{"formula": "rutile-type chromium(IV) oxide", "case": "+1% uniaxial strain parallel to [001]", "xc": "SevenNet-0 (machine-learned potential)", "E_strain [meV/atom]": 0.573, "σ (uniaxial, tension positive) [GPa]": 1.814}